Computed values

We ran DFT-LDA on Br$_{2}$ClCs$_{3}$ (P$\bar{3}$m1) and found that its static dielectric constant is 7.
In experiments on Na2S (Fm-3m), the static permittivity is 5. We ran GGA-PBEsol on antifluorite Na2S (Fm-3m) and found that its static dielectric constant is 7.
When CaSe$_{2}$Zn (P3m1) is calculated with GGA-PBEsol, the static dielectric constant is 9.
Experimentally, LiI (Fm-3m) has a static permittivity of 16.85. When hexagonal lithium iodide is calculated with DFT-LDA, the static dielectric constant is 5.
We ran GGA-PBEsol on GaAl2P2Sb (Cm) (remark: doubtful) and found that its static dielectric constant is 13.
When Ba$_{3}$Cl$_{8}$Sr (Pm$\bar{3}$m) is calculated with GGA-PBEsol, the static dielectric constant is 8.
We ran GGA-PBEsol on ScGaAl2N4 (R3m) and found that its static dielectric constant is 32.
We ran GGA-PBEsol on AlAsGa$_{2}$P$_{2}$ (I$\bar{4}$m2) and found that its static dielectric constant is 13.